Computed values

We ran optB88-vdW//r²SCAN+rVV10 on the reaction O-H* + MoCl5 → O-MoCl4* + HCl at a full inhibitor layer of acetylacetone (enol) (bound by Hacac + OH* → C5H7O2* + H2O; 3.0 per nm²) on hydroxylated m-ZrO2(-111) slab carrying 4.5 bridging OH per nm² (1.33 nm² cell) (remark: not checked against measurements) and found that its reaction energy between isolated reactants and isolated products is 0.19 eV. We ran rev-vdW-DF2 on the elementary step RuF3* + * → RuF2* + F* on Ru(0001) (remark: this method puts whole depositions too far uphill) and found that its reaction energy relative to isolated adsorbed species, without coadsorbate interactions is 0.01 eV. We ran optB88-vdW//rev-vdW-DF2 on SiH(ads) → H(ads) + Si(ads) on Rh(211) with 20.6 Si atoms per nm² preadsorbed (1.07 nm² cell) (remark: not checked against measurements; the surface itself rearranges; the layer rearranges into a lower form than its reference; an adsorbed state may be short-lived; the layer has a lower arrangement that the search missed) and found that its reaction energy relative to isolated adsorbed species, without coadsorbate interactions is 0.18 eV. When the reaction O-[C6H15Si]* + MoCl5 → O-MoCl4* + [C6H15Si]Cl at a full inhibitor layer of butyl(dimethylamino)dimethylsilane (bound by SiMe2(nBu)(NMe2) + H* → SiC6H15* + C2H7N; 2.1 per nm²) on amorphous SiO2 with 4.1 OH per nm² (1.45 nm² cell) is calculated with rev-vdW-DF2//r²SCAN+rVV10 (remark: not checked against measurements; one patch of a glass that a learned potential made; the slab has a lower form), the ΔE_rxn (separated reactants → adsorbed products) is 0.84 eV. When CHCHCHCHCH* → CHCHCH* + C2H2* on Ni/Si-terminated NiSi(111) is calculated with RPBE//rev-vdW-DF2 (remark: not checked against measurements), the reaction energy relative to isolated adsorbed species, without coadsorbate interactions is -0.76 eV. We ran r²SCAN+rVV10 on the reaction Si-H* + Hf(MeCp)2Me2 → Si-Hf(MeCp)2Me* + CH4 (Hf(MeCp)2Me2 = dimethylbis(methylcyclopentadienyl)hafnium) on 2×1-reconstructed Si(100) with both atoms of each dimer terminated by one H apiece (1.18 nm² cell) (remark: not checked against measurements) and found that its ΔE_rxn (separated reactants → adsorbed products) is -1.24 eV, its reaction energy between isolated reactants and isolated products is -1.06 eV and its E_des of the gaseous product is 0.18 eV. When the reaction HfCl4 → HfCl3* + Cl* at a full inhibitor layer of aniline (bound by aniline → C6H6N* + ½ H2; 2.0 per nm²), less one molecule per cell, on bare Co(0001) (1.47 nm² cell) is calculated with rev-vdW-DF2//r²SCAN+rVV10 (remark: not checked against measurements), the ΔE_rxn (separated reactants → adsorbed products) is -2.16 eV. When the reaction of adsorbed Ir(CH2CHCH2)3 with adsorbed H to give adsorbed Ir(CH2CHCH2)2 and CH3CHCH2 on silicon-terminated IrSi(011) (lattice constants b < a < c) is calculated with rev-vdW-DF2 (remark: this method puts whole depositions too far uphill), the reaction energy relative to isolated adsorbed species, without coadsorbate interactions is -1.64 eV. We ran RPBE//rev-vdW-DF2 on the reaction CN* → C* + N* on Si-terminated Mo3Si(110) (remark: not checked against measurements) and found that its reaction energy relative to isolated adsorbed species, without coadsorbate interactions is 0.50 eV. When the reaction Ti(CH3)CpCl2* → TiCpCl2* + CH3* on Al-terminated Al3Ti(110) is calculated with optB88-vdW//rev-vdW-DF2 (remark: this method puts whole depositions too far uphill), the reaction energy relative to isolated adsorbed species, without coadsorbate interactions is -0.66 eV. We ran rev-vdW-DF2 on the elementary step CH3C(O)CHC(CH2)O* + * → CH2C(O)CHC(CH2)O* + H* on Pt(111) (remark: not checked against measurements) and found that its reaction energy relative to isolated adsorbed species, without coadsorbate interactions is -0.08 eV. When MoO2Br2(a) → MoOBr2(a) + O(a) on the Si-terminated (112) face of the tetragonal polymorph of MoSi2 is calculated with optB88-vdW//rev-vdW-DF2 (remark: this method puts whole depositions too far uphill), the reaction energy relative to isolated adsorbed species, without coadsorbate interactions is -0.50 eV. We ran r²SCAN+rVV10 on the etch step HBr(g) → Br (held as an anion, near the surface but with no covalent bond to it) + H (on 1 O) (HBr splitting its H-Br bond, starting over Ga and O) on a-InGaZnO4 surface, OH coverage 6.9 nm⁻² (1.16 nm² cell) (remark: not checked against measurements; one patch of a glass that a learned potential made; the surface is metastable, as it has a lower form) and found that its reaction energy from the separated reactants to the product is -1.31 eV. We ran RPBE//rev-vdW-DF2 on CH3N(C)CH2CHNC* → CH3N(C)CH2CH* + CN* on Al/Co-terminated CoAl(110) (remark: not checked against measurements; the program warned about an electronic state) and found that its reaction energy relative to isolated adsorbed species, without coadsorbate interactions is -0.14 eV. We ran optB88-vdW//r²SCAN+rVV10 on the reaction [C6H6N]* + MoO2Cl2 → Cl* + [C6H6N]MoO2Cl at a full inhibitor layer of aniline (bound by aniline + OH* → C6H6N* + H2O; 4.2 per nm²), less one molecule per cell, on amorphous HfO2 surface bearing 6.7 OH groups per nm² (1.19 nm² cell) (remark: not checked against measurements; one patch of a glass that a learned potential made) and found that its reaction energy between isolated reactants and isolated products is -0.15 eV. When the reaction SiH2CH3* → SiHCH3* + H* on Mo(110) is calculated with RPBE//rev-vdW-DF2 (remark: not checked against measurements), the reaction energy relative to isolated adsorbed species, without coadsorbate interactions is -0.37 eV.